Computed values

Q: What does transition-state theory on HSE06-D3(BJ)//r2SCAN+rVV10 give for the etch step (*Si)2Si(OH)2 + H2O(g) → (*Si)Si(OH)3 + *SiH (H2O breaking the Si-Si back bond; once the site has reacted with 1 H2O) on Si0.5Ge0.5(100)-(2×1), with one H on each dimer atom (at the Si that starts bonded to O at 1.64, O at 1.65, Si at 2.36 and Si at 2.36 Å, whose 2.36 Å bond breaks, 1.22 nm² cell) (remark: r2SCAN+rVV10 missed its lab check on barriers; one random arrangement of the alloy)?
A: The base-10 logarithm of the reaction rate in s⁻¹ per unoccupied site, starting from the gaseous reactant at 1 Torr and 25 °C is -13.0, the base-10 logarithm of the reaction rate in s⁻¹ per unoccupied site, starting from the gaseous reactant at 1 Torr and 250 °C is -6.8, the base-10 logarithm of the reaction rate in s⁻¹ per unoccupied site, starting from the gaseous reactant at 1 Torr and 600 °C is -3.4, the common logarithm of the rate coefficient in s⁻¹ for crossing the barrier from the adsorbed state at 25 °C is -10.2, the common logarithm of the rate coefficient in s⁻¹ for crossing the barrier from the adsorbed state at 250 °C is -0.9 and the common logarithm of the rate coefficient in s⁻¹ for crossing the barrier from the adsorbed state at 600 °C is 4.1.

Task: estimate the DFT (r2SCAN) result for an O atom (bonded to 1 In and 2 Ga; 3.14 Å from the defect) at an O vacancy (charge +2; the missing O was bonded to 3 In and 1 Ga; nearest metals In at 2.2 Å, Ga at 2.4 Å, In at 2.4 Å, In at 2.6 Å and Ga at 3.4 Å) in amorphous form of InGaZnO$_4$ (remark: such values missed their lab check; a learned potential made the glass).
Answer: ¹⁷O C_Q 3.76 MHz and asymmetry parameter η of the electric field gradient tensor 0.72

Task: estimate the one-shot HSE06 on r2SCAN+rVV10 orbitals and geometries result for free-standing α-Ga$_2$O$_3$ in the corundum structure (R-3c, (0001) slab, thickness = 5 cation layers) (indexed on a 5.0 × 5.0 × 13.4 Å cell, bare) (remark: not checked against measurements; the k-mesh can miss a band edge).
Answer: ionisation energy (mean of both faces) 7.92 eV, electron affinity averaged over both surfaces 3.28 eV and calculated bandgap (counting any surface states) 4.6 eV

Q: What does HSE06 on r2SCAN geometries give for an O atom (bonded to 5 Zn; 3.56 Å from the defect) at interstitial H (charge +1; as a hydroxyl; nearest metals Zn at 2.4 Å, Zn at 2.5 Å, Zn at 2.5 Å, Zn at 2.6 Å and Zn at 2.7 Å) in a-InZnO (In:Zn = 1:5) (remark: such values missed their lab check; a learned potential made the glass; includes a lasting rearrangement of the glass)?
A: The ¹⁷O C_Q is 1.42 MHz.

Task: estimate the optB88-vdW//r2SCAN+rVV10 result for the reaction imidazole → N2C3H3* + H* (by N-H scission, opening one of the surface's Si-O bonds) on methylated amorphous SiO$_2$ with 2.8 Si-CH$_3$/nm² and 1.4 OH/nm² (model of SiOCH) (1.45 nm² cell) (remark: not checked against measurements; one patch of a glass that a learned potential made; the slab may have a lower form).
Answer: ΔE, separated reactants → adsorbed products 0.80 eV

Q: What does RPBE give for hexagonal tungsten carbide (P-6m2) (WC-type structure, in tension along [2-1-10], other stresses relaxed) (remark: the same calculation in r2SCAN missed its lab check)?
A: The tensile σ$_{ideal}$ (first true-stress peak) is 62.1 GPa.

Task: estimate the CCSD(T)//ωB97X-D3(BJ) result for the gas-phase dissociative electron attachment e⁻ + PhOMe → C7H7O⁻ (SMILES [CH2]Oc1ccccc1) + H (parent molecule: anisole) (remark: not checked against measurements).
Answer: thermodynamic threshold (T = 0 K) 3.58 eV

Task: estimate the PBE0-D3(BJ) result for the gas-phase reaction SbH2(OiPr) → SbH3 + Me2CO (remark: not checked against measurements).
Answer: one-step enthalpy of the transition state relative to the reactants at 298 K 204.7 kJ mol⁻¹ and molar entropy of activation for one step at 298 K and 1 bar -6 J/(mol K)

Q: What does r2SCAN+rVV10 give for wurtzite AlN with Zn on 16.7% of the cation sites and Ti on 16.7% of the cation sites ((0001) film at -2% biaxial strain, one quasi-random Al32Zn8Ti8N48 cell, single domain) (remark: this method missed its lab check)?
A: The piezoelectric strain coefficient d$_{33}$,f of a clamped thin film, normal to the film plane is 3.11 pm/V.

Task: estimate the DFT (PBEsol) result for the band of the antisymmetric B-H stretch of BH2 bonded to two Si (one mode per cell) at the reacting site after the step B2H6(g) → BH3* + BH3(g) (at the two atoms of one dimer (bare Si and bare Si)) on (2×1) Si(001) with H termination everywhere else (2.4 nm² cell) (remark: not checked against measurements; the product may have lower forms; rough, from few k-points).
Answer: total in-plane IR intensity per cell (both components added) 42 km/mol

Task: estimate the r2SCAN+rVV10//rev-vdW-DF2 result for CH$_3$CHC(O)CHCHCHC* dissociation to CH$_2$CHC(O)CHCHCHC* + H* at the (111) surface of rhodium (remark: the same calculation in rev-vdW-DF2 missed its lab check; the slab's lower magnetic state isn't used).
Answer: energy barrier for the surface reaction from the adsorbed initial state 0.63 eV

Task: estimate the DFT (r2SCAN) result for the Σ59 (3 3 10)[1-10] symmetric tilt grain boundary in bcc Ta (remark: may include another fault beside the boundary; may depend on the cell's size).
Answer: nearest-neighbour Ta–Ta spacing (minimum) 2.64 Å

Task: estimate the r2SCAN on r2SCAN+rVV10 geometries result for an F atom (bonded to W; one of 2 alike) of intact adsorbed WF6 on bare MgO (100) substrate (coverage 0.71 per nm²) (remark: a bond of the surface opens; less sure, as electrons probably drifted into a level that the hole pulls down).
Answer: Bader charge on F in the core-hole state, including the charge of the hole 0.06 e and gain in QTAIM electron population of the adsorbate due to the core hole (exaggerates the charge transfer) 0.44

Task: estimate the r2SCAN+rVV10 result for the reaction Hf(NMe2)4 → Hf(NMe2)3* + NMe2* (Hf(NMe2)4 = tetrakis(dimethylamido)hafnium) at a full inhibitor layer of ethanol (bound by EtOH + OH* → C2H5O* + H2O; 5.6 per nm²), less one molecule per cell, on Cu2O(100) with 5.6 bridging OH per nm² (a model of copper's native oxide) (1.43 nm² cell) (remark: an unconfirmed saddle).
Answer: d$_{TS}$(Hf–O), reacting atoms 2.28 Å, d$_{TS}$(N–Cu), reacting atoms 2.49 Å and d$_{TS}$(Hf–N), reacting atoms 2.24 Å

Q: What does rev-vdW-DF2 give for a 5-layer stack of WSe2 in AbA BcB CaC BcB CbC stacking (sites lettered from the bottom, anions in capitals) (remark: not checked against measurements)?
A: The a (fixed at the monolayer value) is 3.299 Å, the interlayer binding energy E$_b$ per interface is 22.64 meV Å⁻², the dipole potential step (upper vacuum relative to lower vacuum) is -53.4 mV and the vertical electric polarisation P_2D (upwards taken as positive) is -0.473 pC/m.

Task: estimate the DFT-LDA result for rutile TiO$_2$ with 2 Sc_Ti and 1 V_O per 8-f.u. cell (lowest arrangement found, stress-free, space group Imm2, the ideal rutile cell's axes a ≤ b, single domain at 0 K and fixed strain) (remark: the same calculation in r2SCAN+rVV10 missed its lab check; undoped rutile TiO2 comes out much too soft).
Answer: lowest principal static k-value 20.9, principal static dielectric constant ε$_2$ (ε$_1$ ≤ ε$_2$ ≤ ε$_3$) 39.0 and largest principal zero-frequency dielectric constant 53.0

Task: estimate the HSE06 ΔSCF on r2SCAN+rVV10 geometries result for a C atom (in C2H5; bonded to 2 H and C, and to Al of the surface) of reacted GaEt3 (split into C4H10Ga (on Al and O) and C2H5 (on Al)) on clean α-Al$_2$O$_3$(0001) surface (coverage 0.73 per nm²) (remark: its lab check passed, but had no case like this; other products may be lower).
Answer: C 1s BE (vs. E$_{vac}$ of the adsorbate-free surface, one-point calibration to experiment) 288.10 eV

Q: What does transition-state theory on optB88-vdW//r2SCAN+rVV10 give for (3-aminopropyl)triethoxysilane adsorbed on amorphous HfO2 with 6.7 OH per nm² (1.19 nm² cell, gas at 10 Pa) (remark: not checked against measurements; one patch of a glass that a learned potential made)?
A: The log10(equilibrium coverage) of the molecularly adsorbed species at 250 °C, as a fraction of sites and with reactions neglected is 0.0.

Task: estimate the DFT (PBEsol) result for the band of the antisymmetric N-H stretch of weakly hydrogen-bonded NH2 bonded to Si (7 modes per cell) at the reacting site before the step N-H* + MoF6 → N-MoF5* + HF on β-Si3N4(0001) with 6.0 NH2 and 6.0 NH per nm² (1.5 nm² cell) (remark: not checked against measurements; rough, from few k-points).
Answer: total in-plane IR intensity per cell (both components added) 250 km/mol

Q: What does DFT (r2SCAN) give for interstitial hydrogen near the interface between amorphous HfO$_2$ and the underlying amorphous InGaZnO$_4$ (1.8 Å into the amorphous HfO2 from interface 1, bonded to 1 O at charge +1, bonded to 1 In + 1 Zn at charge -1, Fermi level at the VBM of amorphous InGaZnO4, against H2 molecules) (remark: one site in one model; its depth differs with its charge; not checked against measurements)?
A: The E$_f$ (q = -1) is 3.36 eV.

Task: estimate the rev-vdW-DF2 result for an ordered monolayer of the thiol C18H38S (R-SH → RS* + ½ H2, R = octadecyl) on bare Cu(111) (5.21 molecules per nm², 2 per cell) (remark: this kind of calculation missed its lab check; without the metal adatoms that real thiolates bind).
Answer: monolayer height, measured from the uncoated surface's highest atom to the molecules' highest atom with H omitted 21.4 Å

Task: estimate the ωB97M-V/C-PCM//B3LYP-D4 result for the H$_3$O⁺-assisted cleavage of the Si–N bond of SiF$_3$-N(SiH$_3$)$_2$ (a Si3N4 model cluster) by H$_3$PO$_4$ in water (3 further explicit waters, etchant at 1 mol/L, its parts already together, associative path) (remark: this method missed its lab check).
Answer: Gibbs energy change ΔG for forming the prereaction complex from the separated reactants at 25 °C 32.7 kJ mol⁻¹, Gibbs free energy of the first transition state (Si-O bond formation) relative to the separated reactants at 25 °C 41.7 kJ mol⁻¹, relative Gibbs energy of intermediate 1 (adduct, 25 °C, separated reactants = 0) 39.6 kJ mol⁻¹, Gibbs free energy of the second transition state (H transfer) relative to the separated reactants at 25 °C 40.9 kJ mol⁻¹, G(INT2, adduct) − G(separated reactants) at 25 °C 24.3 kJ mol⁻¹ and ΔG(TS3, Si–N cleavage) vs. separated reactants at 25 °C 38.5 kJ mol⁻¹

Task: estimate the DLPNO-CCSD(T)/CBS//B3LYP-D4 plus ωB97M-V/SMD solvation result for the H$_3$O⁺-assisted cleavage of the Si–N bond of Si(NH$_2$)$_2$F-NH$_2$ (a Si3N4 model cluster) by HF in water (3 further explicit waters, etchant at 1 mol/L, its parts already together, associative path) (remark: this method missed its lab check; the change with temperature is unreliable; a lower path may exist; ωB97M-V's Si-N barriers are far below those from measured etch rates).
Answer: log10 of the reaction rate per bond in 1/s from the Eyring equation at 80 °C with the preassociated etchant complex at 1 M 5.4

Task: estimate the ωB97X-D3(BJ) result for gaseous YCl3⁺ (doublet, cation of: yttrium trichloride).
Answer: harmonic normal-mode frequency no. 1 of 6 counted from the lowest 65 1/cm, harmonic normal-mode frequency no. 2 of 6 counted from the lowest 66 1/cm, harmonic normal-mode frequency no. 3 of 6 counted from the lowest 213 1/cm, harmonic normal-mode frequency no. 4 of 6 counted from the lowest 263 1/cm, harmonic normal-mode frequency no. 5 of 6 counted from the lowest 369 1/cm and harmonic normal-mode frequency no. 6 of 6 counted from the lowest 437 1/cm

Task: estimate the DFT (PBEsol) result for N atoms dispersed at random in the lattice interstices of hexagonal ruthenium metal (P6$_3$/mmc) (6.2 per 100 lattice sites).
Answer: RMS atomic displacement from lattice sites 0.09 Å, largest principal strain against the perfect crystal at equal volume (in any cell, uncertain by up to 2 points) 0.3 % and mean number of ruthenium neighbours around an interstitial 6

Q: What does scalar-relativistic r2SCAN give for a two-atom system of uncharged P and Xe in free space (lowest electronic state found, relative to the separate atoms) (remark: not checked against measurements)?
A: The pair potential V(r) at r = 2 Å is 3.914 eV, the pair potential V(r) at r = 2.2 Å is 2.197 eV, the pair potential V(r) at r = 2.4 Å is 1.565 eV, the pair potential V(r) at r = 2.6 Å is 1.176 eV, the pair potential V(r) at r = 2.8 Å is 0.655 eV and the pair potential V(r) at r = 3 Å is 0.355 eV.

Task: estimate the r2SCAN+rVV10 result for tricarbonyl(2,3-dimethylbutadiene)ruthenium adsorbed on a full inhibitor layer of trimethoxy(propyl)silane (bound by Si(nPr)(OMe)3 → SiC5H13O2* + CH3O*; 1.7 per nm²) on clean (100) surface of TiN (1.78 nm² cell) (remark: its electronic state is in doubt).
Answer: nearest molecule-to-inhibitor H-H distance 2.22 Å, precursor Ru height above the top non-hydrogen atom of the undisturbed layer 2.7 Å and net QTAIM (Bader) charge of the adsorbed species -0.02 e

Q: What does r2SCAN+rVV10 with PBEsol's Born charges and ε∞ give for perovskite SrHfO$_3$ with 2 Y substituting for Sr and 1 Sr vacancy per 8 formula units (lowest arrangement found, stress-free, space group Pm, pseudocubic axes a ≤ b ≤ c, single domain at 0 K and fixed strain) (remark: not checked against measurements)?
A: The effective dielectric constant along the a axis over a ±1 MV/cm field range is 26.2, the change in a-axis polarization from 0 to 1 MV/cm for the field polarity with the smaller response is 2.22 μC/cm2, the a-axis stored energy density U at 1 MV/cm for the stiffer polarity is 1.11 J/cm³, the P$_{ind}$ at 1 MV/cm along the more polarizable of +a and −a is 2.24 μC/cm2 and the energy storage density at 1 MV/cm along the a axis, in the softer sense is 1.11 J/cm³.

Q: What does a collision-limit estimate on r2SCAN-D4//PBE0-D3(BJ) give for the gas-phase reaction Fe(iPr-fmd)3 → Fe(iPr-fmd)2 + iPr-fmd (iPr-fmd: N,N'-diisopropylformamidinato) (remark: not checked against measurements; a ground state's spin is unsure)?
A: The upper bound on log10(k∞/s⁻¹) at 200 °C is -0.6, the upper bound on log10(k∞/s⁻¹) at 300 °C is 3.4 and the upper bound on log10(k∞/s⁻¹) at 400 °C is 6.2.

Q: What does r2SCAN-D4//ωB97X-D3(BJ) give for the gas-phase dissociative ionization e⁻ + SeOCl2 → SeCl2 + O⁺ + 2 e⁻ (remark: not checked against measurements)?
A: The thermodynamic threshold (T = 0 K) is 17.66 eV.

Task: estimate the r2SCAN+rVV10 result for yttrium- and scandium-doped Pca2_1 Hf$_{0.5}$Zr$_{0.5}$O$_2$ with the two dopants on 6.25% and 6.25% of the cation sites respectively and 3.12% of the O sites vacant for charge compensation (stress-free, one quasi-random Hf14Zr14Y2Sc2O62 cell, uniform polarization reversal with the polar and spacer layers swapping roles) (remark: the polar phase is strongly distorted).
Answer: transition-state cell volume normalized per cation site 33.92 Å^3 and calculated bandgap (at the transition state) 4.1 eV

Q: What does hybrid DFT (HSE06) give for O adatom on a freestanding 1T-phase ZrS$_2$ monolayer (remark: the same atoms are lower as another defect; not checked against measurements)?
A: The binding energy of the free neutral atom to the sheet (positive if bound) is 3.14 eV.